Task: estimate the PBEsol on rescaled r2SCAN geometries result for one F atom captured by the Ti monovacancy in Ti5Si3 (No. 193) (the lowest of the inequivalent Ti sites, F next to 5 Ti, including the vacancy's formation, F taken from F2 gas, removed Ti referred to the pure element) (remark: not checked against measurements; a site further from the vacancy may bind it more).
Answer: solution energy without ZPE correction -0.86 eV and solution energy including r2SCAN zero-point energy -0.84 eV